Computed values

[SCAN+rVV10] ZrNbAlC in P-6m2 (remark: doubtful: it includes the strain energy of another functional's geometry): E − E(P63mc) = 5.67 meV/atom
[HISS] RbBrCl2 in P6_3/mmc: computed E_gap = 4.44 eV
[PBEsol] Ba2AsTaO6 in Fm-3m (remark: doubtful: two programs disagree under PBEsol): minimum optical phonon frequency ω_min at the Γ point (imaginary modes negative) = -154.1 cm^-1
[HSE06] Y4Sb3As in Pm-3m (remark: doubtful: it includes the strain energy of another functional's geometry): excess enthalpy over a mechanical mixture of Fm-3m YSb and Fm-3m YAs = 42.55 meV/atom
[PBEsol] scandium tantalate in P2_1/c: static relative permittivity = 61.5
[r2SCAN] Cd3Nb2O8 in C2/m: electron effective mass = 0.69 m0
[r2SCAN] VRu2 in Immm, (100)-plane biaxial strain: -0.8%: a-axis length = 2.733 Å, b = 3.646 Å, c-axis length = 8.063 Å, density = 10.46 g cm⁻³, mean nearest-neighbour distance = 2.635 Å, shortest Ru nearest-neighbour distance = 2.635 Å
[HSE06] LaY3Sb2Se2 in Pm, (100)-plane biaxial strain: -1%: density of states within about 0.2 eV of the Fermi energy = 0.323 states/eV per atom, E(ε) − E(0) = 1.809 meV/atom, average in-plane normal stress (+ tensile, − compressive) = -1.053 GPa